Calculations on a (0001) slab of Ag₃MnSc₃S₈ (space group R-3m) (terminated by half a plane of Ag over 4 S) with r²SCAN yield an energy separation of unfilled surface states below the conduction-band bottom of 0.12 eV and an isotropic surface stress f (tensile positive) of -0.5 N/m. With r²SCAN, we obtain for a (210) slab of NaCl (terminated by NaCl over NaCl) an energy separation of unfilled surface states below the conduction-band bottom of 0.12 eV and an isotropic surface stress f (tensile positive) of 0.2 N/m. With r²SCAN, we obtain for the (100) surface of HfTiO4 (space group I41md) (ending in O over HfTiO2) an energy separation of unfilled surface states below the conduction-band bottom of 0.11 eV and an isotropic surface stress f (tensile positive) of 0.9 N/m. Calculations on the (010) surface of C12H8MnN4S2 (space group C2/c) (ending in 4 H (out of MnH4S2) over 2 C, 2 C, 2 C, 2 C, 2 H, C2N2, 2 H, MnS2 (out of MnH4S2) and 2 C) with r2SCAN+rVV10 yield an energy separation of unfilled surface states below the conduction-band bottom of 0.85 eV and an isotropic surface stress f (tensile positive) of 0.1 N/m. Calculations on a (041) slab of Ba₄FeTaO₈ (space group Cmmm) (terminated by BaO over half a plane of Fe and 2 O) with r2SCAN+U yield an energy separation of unfilled surface states below the conduction-band bottom of 1.07 eV and an isotropic surface stress f (tensile positive) of 0.3 N/m. With r²SCAN, we obtain for a (11-20) slab of SrGe₇P₁₂ (space group R-3) (terminated by half a plane of SrGe over P) an energy separation of unfilled surface states below the conduction-band bottom of 0.55 eV and an isotropic surface stress f (tensile positive) of 0.5 N/m. Calculations on a (210) slab of rock-salt AlN (terminated by AlN over AlN) with r²SCAN yield an energy separation of unfilled surface states below the conduction-band bottom of 2.48 eV and an isotropic surface stress f (tensile positive) of 2.3 N/m. Calculations on a (110) slab of orthorhombic perovskite CuSeO₃ (terminated by O over Se, O, O and 2 Cu) with r²SCAN yield an energy separation of unfilled surface states below the conduction-band bottom of 0.13 eV and an isotropic surface stress f (tensile positive) of 1.0 N/m.